Simulation summary

PrOs2B2 (Fddd)
functional: r2SCAN meta-GGA
plasma energy ħω_p: 2.83 eV
Fermi-surface rms average of vF: 3.61 ×10⁵ m/s
ρλ: 24.5 ×10⁻¹⁶ Ω m²
lowest free-carrier plasma energy: 2.00 eV
Drude plasma energy (maximum over directions): 3.19 eV
resistivity scaling figure of merit ρλ for the best axis: 20.5 ×10⁻¹⁶ Ω m²